First-principles data

Pd8Sr2P (Amm2, No. 38) was studied in r2SCAN meta-GGA, where its first-neighbor distance r(Pd–P) equals 2.26 Å, its minimum Pd–Pd interatomic distance equals 2.66 Å and its first-neighbor distance r(Sr–Pd) equals 3.05 Å.